- amorphous ternary oxide containing indium and gallium in a mole ratio of 1 to 5, O atom (bonded to 1 In and 2 Ga; 3.37 Å from the defect) at interstitial H (charge +1; as a hydroxyl; nearest metals Ga at 2.4 Å, Ga at 2.5 Å, Ga at 2.6 Å, Ga at 3.0 Å and Ga at 3.4 Å): LAK on r²SCAN geometries (remark: such values missed their lab check; a learned potential made the glass) ¹⁷O C_Q 6.08 MHz
- amorphous In-Ga-Zn oxide (In:Ga:Zn = 2:3:1), O atom (bonded to 3 In at 2.05 to 2.17 Å), defect-free, quenched sample 8: r²SCAN (remark: such values missed their lab check; a learned potential made the glass) ¹⁷O C_Q 5.72 MHz, electric field gradient asymmetry parameter 0.23
- amorphous ternary oxide containing gallium and zinc in a mole ratio of 5 to 1, O atom (bonded to 3 Ga; 2.89 Å from the defect) at interstitial H (charge +1; as a hydroxyl; nearest metals Ga at 2.4 Å, Ga at 2.4 Å, Ga at 2.8 Å, Zn at 2.9 Å and Ga at 3.0 Å): LAK on r²SCAN geometries (remark: such values missed their lab check; a learned potential made the glass) ¹⁷O C_Q 5.79 MHz
- amorphous In-Zn oxide (In:Zn = 2:1), O atom (bonded to 3 In and 2 Zn at 1.98 to 2.53 Å), defect-free, quenched sample 6: HSE06 on r²SCAN geometries (remark: such values missed their lab check; a learned potential made the glass) ¹⁷O C_Q -2.16 MHz